Simulation summary

Calculations on the Na_Ga defect in zinc-blende GaSb (charge -2, Na relaxed off the site, like an interstitial beside a vacancy) with DFT (PBEsol) (remark: from a small supercell, whose images affect the defect strongly; the host's gap nearly or wholly closes in this functional) yield a stretching force constant between Na and Ga (the 3 nearest Ga among the neighbors of Na and of its starting site) of 1.5 eV/Å², a stretching force constant between Na and Sb (the 3 nearest Sb among the neighbors of Na and of its starting site) of 2.4 eV/Å², a stretching force constant between Na and Sb (the 4th to 6th nearest Sb among the neighbors of Na and of its starting site) of 0.9 eV/Å² and a stretching force constant between Na and Sb (the 7th nearest Sb among the neighbors of Na and of its starting site) of 0.1 eV/Å².